Simulation summary

1. skutterudite CeRu4As12: r²SCAN net magnetization 0.00 μB/atom
2. BiIrO4 (C2/c, #15): r²SCAN net magnetization 0.00 μB/atom
3. Hg2ZnTeSe2 (Cmc21, #36): r2SCAN+rVV10 net magnetization 0.00 μB/atom
4. CaNiGa2 (Cmcm): r²SCAN net magnetization 0.00 μB/atom
5. Mn3Pd5 (Cmmm, #65): r²SCAN net magnetization 0.53 μB/atom
6. Zr5Ru19P12 (P-62m, #189): r²SCAN net magnetization 0.00 μB/atom
7. Tl4GeS4 (Cc, #9): r²SCAN net magnetization 0.00 μB/atom
8. ScV2O6 (Cm, #8): r2SCAN+U (remark: the magnetic order is undecided) net magnetization 0.11 μB/atom
9. Fe3GaSi2 (P6/mmm, #191): r2SCAN+rVV10 net magnetization 0.00 μB/atom
10. K3TaTe4 (I-43m, #217): r2SCAN+rVV10 net magnetization 0.00 μB/atom
11. Hf4MoC4 (I4/m, #87): r²SCAN net magnetization 0.00 μB/atom
12. Y2Ni12Ge7 (P-6, #174): r²SCAN net magnetization 0.00 μB/atom